Computed values

Crystal, Space group, System, Theory, Remark, Result
fluorinated (001) surface of monoclinic HfO2 with a bridging F coverage of 7.6 nm⁻², -, "surface Hf atom (bonded to 4 O and 2 F, and to O of the adsorbate; 1.0 Å below the adsorbate-free surface's top heavy atom) beside intact adsorbed H2O2, adsorbed at a surface density of 0.95 × 10¹⁴ per cm²", PBEsol ΔSCF on r2SCAN+rVV10 geometries, "its lab check passed, but had no case like this; one of several forms of this termination; the surface is metastable, as it has a lower form; less sure for a transition metal in a compound", Hf 4f7/2 binding energy shift relative to the substrate peak 0.20 eV
elemental ruthenium, Fm-3m, "stretched along [210], otherwise unconstrained", r2SCAN meta-GGA, past the first instability in r2SCAN, lateral strain ε_lat parallel to [001] at 7.5% axial extension -2.6 %; lateral strain ε_lat parallel to [001] at 10% axial extension -3.5 %; lateral strain ε_lat parallel to [001] at 12.5% axial extension -4.2 %; lateral strain ε_lat parallel to [001] at 15% axial extension -5.1 %; lateral strain ε_lat parallel to [001] at 16.1% axial extension -5.7 %; lateral strain ε_lat parallel to [001] at 17.5% axial extension -6.4 %
wurtzite gallium mononitride, P63mc, "iron substituting for gallium adjacent to phosphorus substituting for nitrogen, charge -1, spin 2, about Cs symmetry, nucleus: Ga with 4 N at 1.90 to 1.96 Å, 3.27 Å from the atom with the most spin, mean of 2 alike", DD-PBE0 on HSE06 geometries, -, ⁶⁹Ga quadrupolar coupling constant CQ -16.1 MHz; Voronoi spin population of the atom 0.006 electrons
substitutional Si on an Al site near the amorphous Al2O3/amorphous InGaZn4O7 interface, -, "5.2 Å into the amorphous Al2O3 from interface 1, at a site bonded to 4 O, Fermi level at the VBM of amorphous InGaZn4O7, against Si and fcc Al", r2SCAN meta-GGA, one site in one model; not checked against measurements, formation energy for a defect charge of +1 -0.45 eV
amorphous SiO2 with 4.1 OH per nm², -, "band of the bend of OH bonded to Si (mixed with the Si-O stretch of OH bonded to Si; motion of the slab's own bonds; the highest in wavenumber of 3 such; 2 modes per cell) at the reacting site before the step O-H* + O-Si(nPr)Cl2* → (O)2Si(nPr)Cl* + HCl (earlier: Si(nPr)Cl3 binds at O-H and loses Cl as HCl), 1.5 nm² cell", r2SCAN+rVV10, "one small patch, and a learned potential made the glass", weight of the assigned motion in the band 39 %
N vacancy with added O near the SiO2/Si3N4 interface, -, at a depth of 0.7 Å in amorphous Si3N4 from interface 1, HSE06 hybrid DFT, one site in one model, "total spin moment in charge state +1 0.00 μ_B; shortest interatomic distance from the O atom to a bonded neighbour, Si, charge state +1 1.639 angstrom; intrinsic atomic orbital (IAO) partial charge of O in charge state +1 -0.92 e"
gaseous MgCp(SiH3)⁻, -, "doublet, anion of: (cyclopentadienyl)(silyl)magnesium", ωB97X-D3(BJ), -, zero point energy (ZPE) 2.889 eV
uncoated W2N(001) in the tetragonal β-Mo2N structure type, -, "ordered monolayer of the thiol C18H38S (R-SH → RS* + ½ H2, R = octadecyl), packing density 5.46 molecules/nm², 1 per supercell", rev-vdW-DF2, not checked against measurements, substrate work function before coating 4.23 eV
grain-boundary diffusion of W in the bcc Mo Σ13 (510)[001] symmetric tilt boundary, -, -, r2SCAN meta-GGA, this method missed its lab check, "relative stability of substitutional W (energy above the lowest-energy W state there) 0.00 eV; relative energy of the substitutional W–vacancy pair on Mo sites, referenced to the most stable W state there 1.25 eV; relative energy of the W interstitial or interstitialcy, referenced to the most stable W state there 1.46 eV"
molybdenum mononitride, Pnma, rhodium substituting for molybdenum, r2SCAN meta-GGA, "not checked against measurements; the perfect host can distort, which makes this less sure", heat of solution of rhodium (references: bulk Rh and bulk Mo) 2.48 eV
Al3 Ni2, P-3m1, "palladium substituting for aluminum, lowest-energy inequivalent site, rich limits bounded by the elemental phases or spontaneous vacancy formation, competing compounds not considered", PBEsol on r2SCAN geometries, not checked against measurements, "Pd impurity formation energy in the Ni-rich limit, referenced to bulk Pd -0.22 eV; Pd impurity formation energy in the Al-rich limit, referenced to bulk Pd 0.82 eV"
"Si0.5Ge0.5(100)-(2×1), with one F on each dimer atom", -, "etch step (*Si)2SiF2 + F(g) → (*Si)SiF3 + *Si• (F• breaking the Si-Si back bond; once the site has reacted with 1 F2), at a site where one Si atom starts bonded to F at 1.59, F at 1.59, Si at 2.34, Si at 2.35 Å, 1.22 nm² cell", HSE06-D3(BJ)//r2SCAN+rVV10, not checked against measurements; its electronic state is in doubt; one random arrangement of the alloy, energy of the product relative to the separated reactants -3.77 eV
bulk GaF3 crystal, R-3c, etch reaction GaF3(s) + 3 H2(g) → GaH3(g) + 3 HF(g), rev-vdW-DF2//r2SCAN+rVV10, only r2SCAN+rVV10 has a lab check's verdict, energy of the overall reaction per atom removed 4.06 eV
Y2O3 (amorphous), -, "reaction Y-O + HCl → Y-Cl + H-O of one molecule with one Y-O bond, for cleavage of one 2.32 Å bond selected for a low transition-state energy, where the attacked Y has 6 O neighbors and the departing O has 3 Y neighbors, with angles of 96° and 131° to the bond at that O", PBE0-D3(BJ) on r2SCAN+rVV10 geometries, a learned potential made the glass; the molecule falls apart with no barrier, calculated HOMO–LUMO gap of the product cell at Γ 6.03 eV
A-type lanthanum sesquioxide, -, "strontium substituting for lanthanum adjacent to yttrium substituting for lanthanum, charge 0, spin 1/2, about C1 symmetry, nucleus: Y with 6 O at 2.21 to 2.47 Å, part of the defect, 2.42 Å from the atom with the most spin", PBEsol on HSE06 geometries, "a lower, rearranged state exists; the isotropic part lacks core polarization", A_iso(⁸⁹Y) 7.10 MHz; axial component b of the ⁸⁹Y hyperfine tensor (where A∥ = a + 2b) 0.21 MHz
gas-phase reaction SiBr4 + CH3SH → SiBr3SCH3 + HBr, -, -, PBE0-D3(BJ)//ωB97X-D3(BJ), "the same calculation in ωB97M-V missed its lab check on activation energies; part of the path wasn't followed, so the barrier may be higher", "Δ‡H at 298 K (singlet PES, referenced to separated reactants) 89.2 kJ/mol"
amorphous oxide of In and Zn in the atomic ratio 1:3, -, "O atom (of a hydroxyl; neighbours Zn at 2.00 Å (which has 4 O), Zn at 2.01 Å (4 O), Zn at 2.07 Å (5 O); H at 0.968 Å; 0.97 Å from the defect) at an O vacancy holding two H (charge +2; as one H on metal and a hydroxyl; the missing O was bonded to 3 In and 1 Zn; nearest metals Zn at 1.7 Å, In at 2.0 Å, In at 2.6 Å, In at 3.0 Å and In at 3.6 Å)", r2SCAN ΔSCF, "a learned potential made the glass; without the cell's charged background, about 0.2 eV higher per unit of positive charge", "EB(O 1s) − ⟨EB(O 1s, defect-free film)⟩ 2.14 eV"
diffusion of the pair of substitutional Al and a vacancy on Ta sites along the Σ7 (21-30) twin boundary in WC-type TaN, -, -, r2SCAN meta-GGA, not checked against measurements; not relaxed in its magnetic state, "migration barrier along the easiest direction, referenced to bulk 0.28 eV; migration barrier in the easiest direction minus the bulk's, plus the segregation energy -1.16 eV"
Mo atom dissolved interstitially in amorphous Zr2Al2O7, -, "in charge state +5, EF = (E_VBM + E_CBM)/2, averaged over the most favourable site per cell", r2SCAN+rVV10 on r2SCAN geometries, not checked against measurements; a learned potential made the glass, E_sol vs. bulk Mo 1.57 eV; E_sol (ref. free Mo atom) -4.41 eV
interstitial W inside the layer in free-standing monolayer WSi2N4, -, -, dielectric-dependent range-separated hybrid r2SCAN, the same atoms are lower as another defect; such values missed their lab check, (+1/0) charge transition level above the VBM 0.86 eV; (+1/0) charge transition level below the CBM 2.40 eV; CTL (+1/0) w.r.t. vacuum -4.93 eV; (0/−1) charge transition level above the VBM 2.56 eV; (0/−1) charge transition level below the CBM 0.70 eV; CTL (0/-1) w.r.t. vacuum -3.23 eV
"Y/F co-substituted polar orthorhombic Hf0.5Zr0.5O2, Y at 3.12% of the cation sublattice and F at 1.56% of the anion sublattice", -, "zero stress, single Zr16Hf15YO63F SQS, homogeneous polarization switching via Pbcm, O ions crossing the cation planes", r2SCAN+rVV10, not checked against measurements, "energy barrier to polarisation reversal, ΔEb 144.4 meV per formula unit; reaction energy of polarization switching, E_final − E_initial, without dopant rearrangement 0.5 meV per formula unit; ferroelectric polarization Ps along c, half of the total reversal 2P_s 66.3 μC/cm²"
niobium disilicide, P6222, interstitial platinum (Pt_i) diffusion, r2SCAN meta-GGA, -, "net atomic charge of Pt from Bader analysis, lowest-energy state -2.94 e; magnetic moment of Pt in the lowest-energy state 0 μ_B; defect relaxation volume in the ground state 26.3 Å3; closest Pt-Si contact in the lowest-energy structure 2.23 angstrom; closest Pt-Nb contact in the lowest-energy structure 2.75 angstrom"
clean GaAs(110) surface, -, "O atom (bonded to C, and to Ga of the surface) of intact adsorbed HCOOH, adsorbed at a surface density of 0.74 × 10¹⁴ per cm²", r2SCAN ΔSCF on r2SCAN+rVV10 geometries, not checked against measurements, "O 1s BE shift, initial-state part (reference: O bonded to C in gas-phase HCOOH) 1.83 eV"
aluminium, Fm-3m, "relaxed [111] tensile loading at a fixed hydrostatic pressure of 8 GPa, with the pressurized crystal as the stress and strain reference", DFT (PBEsol), past the first instability in r2SCAN, true tensile stress at 17.5% strain 16.1 GPa